DFT results

At the r²SCAN level, Ag2Au5Zn2In in P4/mbm shows an electron occupation of the 5s subshell per indium atom of 1.4, an In 5s-band center vs. EF (occupied states) of -6.02 eV, an electron occupation of the 5p subshell per indium atom of 2.6 and an In 5p-band center vs. EF (occupied states) of -3.77 eV.

At the r2SCAN+U level, BiUTiO6 in P-31c shows an electron occupation of the 5f subshell per uranium atom of 2.6, an occupied U 5f band center relative to the valence band maximum of -1.66 eV, an electron occupation of the 3d subshell per titanium atom of 1.9, an occupied Ti 3d band center relative to the valence band maximum of -4.02 eV, an electron occupation of the 2p subshell per oxygen atom of 4.8 and an occupied O 2p band center relative to the valence band maximum of -3.29 eV.

According to r²SCAN, ScFeIr in Imma has an electron occupation of the 3d subshell per scandium atom of 1.9, a Sc 3d-band center vs. EF (occupied states) of -2.25 eV, an electron occupation of the 3d subshell per iron atom of 6.6, a Fe 3d-band center vs. EF (occupied states) of -2.88 eV, an electron occupation of the 5d subshell per iridium atom of 8.1 and an Ir 5d-band center vs. EF (occupied states) of -3.17 eV.

At the r²SCAN level, Li2PtSi3 in P63/mmc shows an electron occupation of the 5d subshell per platinum atom of 8.9, a Pt 5d-band center vs. EF (occupied states) of -5.11 eV, an electron occupation of the 3p subshell per silicon atom of 3.1 and a Si 3p-band center vs. EF (occupied states) of -4.61 eV.

At the r2SCAN+rVV10 level, C18H16N6 in P21/c shows an electron occupation of the 2p subshell per carbon atom of 2.8, an occupied C 2p band center relative to the valence band maximum of -5.41 eV, an electron occupation of the 1s subshell per hydrogen atom of 0.7, an occupied H 1s band center relative to the valence band maximum of -6.32 eV, an electron occupation of the 2p subshell per nitrogen atom of 3.5 and an occupied N 2p band center relative to the valence band maximum of -4.37 eV.

At the r²SCAN level, MoZn3 in Cmmm shows an electron occupation of the 4d subshell per molybdenum atom of 6.0, a Mo 4d-band center vs. EF (occupied states) of -1.98 eV, an electron occupation of the 3d subshell per zinc atom of 10 and a Zn 3d-band center vs. EF (occupied states) of -7.44 eV.

According to r²SCAN, Ag3RuO3F3 in R3 has an electron occupation of the 2p subshell per fluorine atom of 5.6 and a F 2p-band center vs. EF (occupied states) of -4.72 eV.

At the r²SCAN level, KGa(SeO4)2 in C2/m shows an electron occupation of the 3p subshell per potassium atom of 6.0, an occupied K 3p band center relative to the valence band maximum of -10.46 eV, an electron occupation of the 4s subshell per gallium atom of 0.5, an occupied Ga 4s band center relative to the valence band maximum of -7.24 eV, an electron occupation of the 4p subshell per gallium atom of 0.8 and an occupied Ga 4p band center relative to the valence band maximum of -5.31 eV.

At the r²SCAN level, HfPt2Au in Pmmn shows an electron occupation of the 5d subshell per hafnium atom of 3.0, a Hf 5d-band center vs. EF (occupied states) of -3.43 eV, an electron occupation of the 5d subshell per platinum atom of 9.0, a Pt 5d-band center vs. EF (occupied states) of -3.40 eV, an electron occupation of the 5d subshell per gold atom of 9.6 and an Au 5d-band center vs. EF (occupied states) of -5.15 eV.

According to r²SCAN, Ni2Pt in Pnma has an electron occupation of the 3d subshell per nickel atom of 8.7, a Ni 3d-band center vs. EF (occupied states) of -2.19 eV, an electron occupation of the 5d subshell per platinum atom of 9.0 and a Pt 5d-band center vs. EF (occupied states) of -3.87 eV.

According to r²SCAN, Ti4VRu3 in Pmmm has an electron occupation of the 3d subshell per titanium atom of 2.8, a Ti 3d-band center vs. EF (occupied states) of -2.35 eV, an electron occupation of the 3d subshell per vanadium atom of 3.9, a V 3d-band center vs. EF (occupied states) of -1.80 eV, an electron occupation of the 4d subshell per ruthenium atom of 7.4 and a Ru 4d-band center vs. EF (occupied states) of -2.90 eV.

At the r²SCAN level, Sr2AgSi3 in Fddd shows an electron occupation of the 4d subshell per silver atom of 9.8, an Ag 4d-band center vs. EF (occupied states) of -5.55 eV, an electron occupation of the 3p subshell per silicon atom of 3.5 and a Si 3p-band center vs. EF (occupied states) of -2.83 eV.